r²SCAN gives cubic Na3AsS3 (space group No. 198) a rms displacement along one axis at 298 K (Na) of 0.159 Å, a rms displacement along one axis at 298 K (As) of 0.123 Å and a rms displacement along one axis at 298 K (S) of 0.133 Å. r²SCAN gives cubic BaSr3O4 (space group No. 221) a rms displacement along one axis at 298 K (Ba) of 0.079 Å, a rms displacement along one axis at 298 K (Sr) of 0.086 Å and a rms displacement along one axis at 298 K (O) of 0.101 Å.